harmonic transition-state theory on rev-vdW-DF2 predicts that cyclo[CH(SiI3)CHCHCHCH]* → cyclo[CH(SiI2)CHCHCHCH]* + I* on Ni-terminated δ-Ni2Si(100) (axes b < a < c) (remark: this method missed its lab check on barriers) has a base-10 logarithm of the forward reaction rate constant in s⁻¹ at 200 °C of 12.2, a base-10 logarithm of the forward reaction rate constant in s⁻¹ at 300 °C of 12.3, a base-10 logarithm of the forward reaction rate constant in s⁻¹ at 400 °C of 12.3, a log10 of the backward rate constant in site⁻¹ s⁻¹ at 300 °C and unit coverages of -8.2 and a log10 of the reactive sticking coefficient at 300 °C of 0.0. PW6B95-D3(BJ)//ωB97X-D3(BJ) gives the gas-phase oxygen transfer MoCp2 + N2O → MoOCp2 + N2 (remark: the same calculation in ωB97M-V missed its lab check on transition metals' reaction enthalpies) a 298 K reaction enthalpy of -336.5 kJ/mol. LAK on r²SCAN geometries gives an O atom (of a hydroxyl; neighbours Zn at 2.14 Å (which has 5 O), In at 2.17 Å (6 O), In at 2.22 Å (6 O); H at 0.980 Å; 0.98 Å from the defect) at interstitial H (charge +1; as a hydroxyl; nearest metals In at 2.6 Å, In at 2.6 Å, Zn at 2.7 Å, Zn at 2.8 Å and Zn at 3.0 Å) in indium zinc oxide (amorphous, 2 In per 1 Zn) (remark: such values missed their lab check; a learned potential made the glass; includes a lasting rearrangement of the glass) a ¹⁷O quadrupolar coupling constant C_Q of -5.67 MHz and an EFG tensor asymmetry of 0.53. harmonic transition-state theory on r²SCAN+rVV10//rev-vdW-DF2 predicts that NCCN* dissociation to 2 CN* on Ru(10-15) (remark: the same calculation in rev-vdW-DF2 missed its lab check on barriers) has a base-10 logarithm of the forward reaction rate constant in s⁻¹ at 200 °C of 11.1, a base-10 logarithm of the forward reaction rate constant in s⁻¹ at 300 °C of 11.5, a base-10 logarithm of the forward reaction rate constant in s⁻¹ at 400 °C of 11.8 and a log10 of the backward rate constant in site⁻¹ s⁻¹ at 300 °C and unit coverages of -7.1.